Calculated properties

formula	symmetry	system	method	remark	result
alpha-aluminium oxide	R-3c	Y–Y defect pair (Y<sub>Al</sub>–Y<sub>Al</sub>), charge +2, spin 1, about C1 symmetry, nucleus: O with 3 Al at 1.85 to 1.90 Å and 1 Y at 2.15 Å, 2.28 Å from the atom with the most spin	r2SCAN on HSE06 geometries	-	¹⁷O quadrupole coupling constant -1.97 MHz; spin-up minus spin-down electron count in the atom's Voronoi cell 0.162 electrons
monoclinic hafnium dioxide	P2<sub>1</sub>/c	Rh-on-Hf substitution, charge +1, spin 1, about C1 symmetry, nucleus: O with 1 Rh at 1.84 Å and 2 Hf at 2.31 to 2.33 Å, 1.84 Å from the atom with the most spin	HSE06 hybrid DFT	the sign means little, as η is near 1	¹⁷O quadrupole coupling constant 4.00 MHz; quadrupolar asymmetry parameter η<sub>Q</sub> 0.93
monoclinic ZrO2	P21/c	F on O's site next to Ga on Zr's site, charge -1, spin 1/2, on the O site with 3 Zr at a mean 2.09 Å, about C1 symmetry, nucleus: O with 1 Ga at 2.04 Å and 3 Zr at 2.13 to 2.25 Å, 2.04 Å from the atom with the most spin	r2SCAN on HSE06 geometries	this charge is never the stable one	¹⁷O quadrupole coupling constant -2.18 MHz; spin-up minus spin-down electron count in the atom's Voronoi cell 0.034 electrons